Computed values

LAK on r²SCAN geometries run on amorphous InGaZnO4, O atom (bonded to 1 In, 1 Ga and 2 Zn; 3.92 Å from the defect) at an O vacancy holding one H (charge -1; as H on metal; the missing O was bonded to 1 In, 1 Ga and 2 Zn; nearest metals Ga at 1.7 Å, Zn at 2.0 Å, Zn at 2.4 Å, In at 3.1 Å and Ga at 3.2 Å) (remark: such values missed their lab check; a learned potential made the glass; it may ionize in a larger cell; metals trap two of the electrons, and in HSE06 such forms are almost never as stable as charge +1) finished: nuclear quadrupole coupling constant C_Q of ¹⁷O = 3.08 MHz
DFT-r2SCAN run on amorphous oxide with a metal composition of In:Ga:Zn = 1:1:2, O atom (bonded to 1 Ga and 2 Zn; 2.46 Å from the defect) at interstitial H (charge -1; as H on metal; nearest metals Zn at 1.7 Å, Zn at 1.9 Å, In at 2.2 Å, Zn at 2.7 Å and Ga at 3.5 Å) (remark: such values missed their lab check; a learned potential made the glass; usually not the lowest form at this charge) finished: nuclear quadrupole coupling constant C_Q of ¹⁷O = 3.56 MHz, quadrupolar asymmetry = 0.08
r²SCAN with semicore states run on amorphous In-Ga-Zn oxide (In:Ga:Zn = 10:1:1), O atom (bonded to 4 In at 2.08 to 2.26 Å), defect-free, quenched sample 2 (remark: such values missed their lab check; a learned potential made the glass) finished: nuclear quadrupole coupling constant C_Q of ¹⁷O = -2.83 MHz
DFT-r2SCAN run on a-In2O3, O atom (bonded to 3 In; 3.28 Å from the defect) at an O vacancy (charge 0; the missing O was bonded to 4 In; nearest metals In at 1.6 Å, In at 2.1 Å, In at 2.1 Å and In at 2.7 Å) (remark: such values missed their lab check; a learned potential made the glass; it may ionize in a larger cell) finished: nuclear quadrupole coupling constant C_Q of ¹⁷O = 5.48 MHz, quadrupolar asymmetry = 0.53
r²SCAN with semicore states run on a-Ga2O3, O atom (bonded to 3 Ga at 1.89 to 1.94 Å), quenched structure 2, no defects (remark: such values missed their lab check; a learned potential made the glass) finished: nuclear quadrupole coupling constant C_Q of ¹⁷O = 5.73 MHz
HSE06 on r²SCAN geometries run on amorphous oxide with a metal composition of In:Ga:Zn = 2:2:1, O atom (bonded to 1 In and 2 Ga at 1.82 to 2.31 Å), quenched structure 2, no defects (remark: such values missed their lab check; a learned potential made the glass; the sign means little, as η is near 1) finished: nuclear quadrupole coupling constant C_Q of ¹⁷O = 3.86 MHz
DFT-r2SCAN run on amorphous ternary oxide containing indium and zinc in a mole ratio of 1 to 3, O atom (bonded to 1 In and 3 Zn; 3.94 Å from the defect) at an O vacancy (charge 0; the missing O was bonded to 1 In and 3 Zn; nearest metals Zn at 1.7 Å, Zn at 1.9 Å, In at 2.2 Å, Zn at 2.4 Å and Zn at 3.1 Å) (remark: such values missed their lab check; a learned potential made the glass; it may ionize in a larger cell) finished: nuclear quadrupole coupling constant C_Q of ¹⁷O = 1.49 MHz, quadrupolar asymmetry = 0.84